Calculated properties

ordered Hf0.5Ti0.5N (space group P4/mmm), (110) surface, 10.9 Å thin film by PBE (remark: doubtful: it includes the strain energy of another functional's geometry) => surface energy 1.22 J m-2
zinc-blende GaP (space group F-43m), (110) surface, 7.8 Å film by PBEsol+D3(BJ) (remark: doubtful: it includes the strain energy of another functional's geometry) => surface energy 1.17 J m-2 [lab value: surface energy 1.9 J/m² (zinc-blende, (110) face)]
In (space group I4/mmm), (100) surface, 5.0 Å film by LDA (remark: doubtful) => density of states within about 0.2 eV of the Fermi energy 0.563 states/eV per atom
CaMn2Se4 (space group Fd-3m) by PBEsol (remark: not the ground state) => density of states within about 0.4 eV of the Fermi energy 0.532 states/eV per atom, electron spin polarization in an energy window around E_F 73.80 %, highest spin magnetic moment among all atomic sites 3.768 Bohr magnetons
BeCo (space group Pm-3m), (110) surface, 9.2 Å film by PBEsol (remark: doubtful: it includes the strain energy of another functional's geometry) => surface energy 3.46 J m-2
HfNb2CN2 (space group P-3m1), (10-10) surface, 8.2 Å film by PBEsol => mean NN distance 2.084 angstrom, film thickness t from the outermost nuclear positions 6.804 angstrom, closest atom–atom distance 2.009 angstrom
ZnGeO3 ilmenite, (11-20) surface, 7.5 Å thin film by r²SCAN => surface energy 1.31 J m-2
ZnCdHg10Te12 (space group P1) by PBEsol => direction-averaged hole mass m_h (harmonic mean) 0.518 m0, mixing enthalpy with respect to P1 CdHg5Te6 and P1 ZnHg5Te6 0.633 meV atom⁻¹